We ran r²SCAN on NiCaCN in P4/nmm, tetragonal and found that its electrons per atom (filled shells, Ni 3d) is 8.8, its band centre from the Fermi level (filled shells, Ni 3d) is -2.59 eV, its electrons per atom (filled shells, C 2p) is 3.1, its band centre from the Fermi level (filled shells, C 2p) is -6.27 eV, its electrons per atom (filled shells, N 2p) is 4.2 and its band centre from the Fermi level (filled shells, N 2p) is -5.08 eV.
When Y8GaP3Te4 in R-3m is calculated with r2SCAN+rVV10, the electrons per atom (filled shells, Y 4d) is 2.0, the electrons per atom (filled shells, Ga 4s) is 1.2, the band centre from the Fermi level (filled shells, Ga 4s) is -6.08 eV, the electrons per atom (filled shells, Ga 4p) is 2.6, the band centre from the Fermi level (filled shells, Ga 4p) is -1.13 eV and the electrons per atom (filled shells, P 3p) is 4.0.